Computed values

According to optB88-vdW, Sc6Ni2PdZn3 [Cmmm] (remark: doubtful: it includes the strain energy of another functional's geometry) has a formation energy referenced to the P4/mmm phases of Sc₂NiZn and Sc₂PdZn of 6.063 meV per atom.